Simulation summary

According to LDA, SnZnS2 (No. 187) (remark: without LO-TO splitting) has an ω_max(Γ) of 376 cm^-1.

At the PBE level, Ga2InN3 (No. 164) (at the lattice parameters of Sc2InN3) shows a mean NN distance of 2.266 Å and a ⟨d⟩ from the Ga site to its 6 NNs of 2.250 Å.

According to r2SCAN, cubic perovskite CsCdF3 (No. 221) (+2.4% [001] uniaxial strain) has an atomic volume of 18.3 Å³ per atom.

At the PET-OMAD-S (machine-learned potential) level, ordered Si0.5Ge0.5 (No. 156) shows an atomic volume of 21.2 Å³ per atom.